Calculated properties

Zn4SSe2Te in P3m1, no. 156, neutral vacancy on the Te sublattice, 32-atom supercell by r2SCAN => computed maximum gap around the Fermi energy 1.123 eV, computed gap between the highest occupied and lowest unoccupied levels 1.123 eV
Mg2SSe in R3m, (11-20) surface, 4.1 Å film by HSE06@PBE => ionisation energy 7.2 eV
Hg3Zn2CdS3Se3(10-10) surface in P31m, no. 157, thickness t = 12.4 Å by r2SCAN+rVV10 => ionisation energy 5.9 eV
Be2YN2Br in P-6m2, no. 187 by PBEsol (remark: doubtful: it includes the strain energy of another functional's geometry) => E_f -0.9 eV/atom
In2GaAs3(100) surface in I-4m2, no. 119, thickness t = 6.2 Å by PBEsol+D3 => ionisation energy 4.8 eV
CuO, slab model of the (101) surface, about 8 Å thick, with selenium in place of the outermost oxygen by r2SCAN => magnetic moment 0.1 μB per atom
GaAl3Sb2As2 in Pm, no. 6 by LDA => E_f -0.3 eV/atom
Ge5SiN8 in R-3m by r2SCAN => unit cell dimension a 5.760 Å, lattice parameter c 14.09 Å